Computed values

At the GGA-PBE level, Na2HgO2 in I4/mmm (+1.2% shear strain between [100] and [001]) shows a lowest zone-centre optic mode frequency (negative when imaginary) of 106.2 cm-1.
At the PET-OMat-S (machine-learned potential) level, A15 trimolybdenum silicide shows a lowest zone-centre optic mode frequency (negative when imaginary) of 132.3 cm-1.
At the WC level, hcp Ru in P63/mmc (-3.6% biaxial strain in the (11-20) plane, other dimensions held) shows a lowest zone-centre optic mode frequency (negative when imaginary) of 228.0 cm-1.
At the PET-OMat-S (machine-learned potential) level, AsB$_4$NP$_2$ in Amm2, no. 38 shows a lowest zone-centre optic mode frequency (negative when imaginary) of 79.44 cm-1.
According to PET-OMAD-S (machine-learned potential), Sn3GeSi2N8 in Pm has a lowest zone-centre optic mode frequency (negative when imaginary) of -59.61 cm-1.
According to EAM (force field), Co$_4$Fe$_5$Ni$_3$Pt$_2$ in P4mm, no. 99 has a lowest zone-centre optic mode frequency (negative when imaginary) of 51.58 cm-1.
At the MACE-MPA-0+D3(BJ) (machine-learned potential) level, STe$_2$Zn$_3$ in Cmc2$_1$, no. 36 shows a lowest zone-centre optic mode frequency (negative when imaginary) of 45.07 cm-1.
At the GGA-PBE level, wurtzite AlSb in P63mc shows a lowest zone-centre optic mode frequency (negative when imaginary) of 47.51 cm-1.
According to EAM (force field), Co$_3$Fe$_2$Ni$_3$ in Pmmm, no. 47 has a lowest zone-centre optic mode frequency (negative when imaginary) of 145.5 cm-1.
At the SevenNet-0 (machine-learned potential) level, B2 GaNi (ε$_{biax}$ = -3% in the (110) plane) shows a lowest zone-centre optic mode frequency (negative when imaginary) of 145.7 cm-1.
According to GGA-PBEsol, Mg$_2$O$_3$Zn in I4/mmm, no. 139 (+1.5% [001]/[110] shear strain) has a lowest zone-centre optic mode frequency (negative when imaginary) of 158.9 cm-1, a direction-averaged optical dielectric constant of 3.841 and a direction-averaged n(0) of 1.960.
According to SevenNet-l3i5+D3(BJ) (machine-learned potential), marcasite-type ruthenium diarsenide in Pnnm, no. 58 (ε$_{biax}$ = +3% in the (001) plane) has a lowest zone-centre optic mode frequency (negative when imaginary) of 86.41 cm-1.
At the LDA level, OPb$_2$S in P$\bar{4}$m2, no. 115 shows a lowest zone-centre optic mode frequency (negative when imaginary) of -106.2 cm-1.
At the r²SCAN level, alpha-titanium shows a lowest zone-centre optic mode frequency (negative when imaginary) of 147.8 cm-1.
At the optB88-vdW level, YPtBi in F-43m (-2% uniaxial strain along [111]) shows a lowest zone-centre optic mode frequency (negative when imaginary) of 114.0 cm-1.
At the PET-OMAD-S (machine-learned potential) level, In$_6$P$_5$Sb in Cm, no. 8 shows a lowest zone-centre optic mode frequency (negative when imaginary) of 39.90 cm-1.
According to Tersoff (force field), hexagonal-diamond germanium in P6$_3$/mmc, no. 194 (ε$_{biax}$ = -1% in the (0001) plane) has a lowest zone-centre optic mode frequency (negative when imaginary) of 113.2 cm-1.
According to WC, HfSe$_8$TiZr$_2$ in P$\bar{4}$2m, no. 111 has a lowest zone-centre optic mode frequency (negative when imaginary) of -57.32 cm-1.
According to PET-OMat-S (machine-learned potential), AlPtTa$_6$ in P$\bar{4}$m2, no. 115 has a lowest zone-centre optic mode frequency (negative when imaginary) of 53.62 cm-1.
According to SevenNet-l3i5+D3(BJ) (machine-learned potential), Ag2ZnSnS4 in I-42m has a lowest zone-centre optic mode frequency (negative when imaginary) of 45.02 cm-1.
According to SevenNet-l3i5 (machine-learned potential), Al$_2$BaS$_6$Zr in I$\bar{4}$2m, no. 121 has a lowest zone-centre optic mode frequency (negative when imaginary) of -219.1 cm-1.
At the r²SCAN level, KCdSb in P4/nmm (remark: doubtful: the k-mesh, or the interpolation on it, may be too coarse) shows a lowest zone-centre optic mode frequency (negative when imaginary) of 34.50 cm-1.
At the GGA-PBE level, L12-ordered NiPd$_3$ shows a lowest zone-centre optic mode frequency (negative when imaginary) of 140.0 cm-1.
According to LDA, BiCuO$_2$ in R$\bar{3}$m, no. 166 has a lowest zone-centre optic mode frequency (negative when imaginary) of -94.11 cm-1.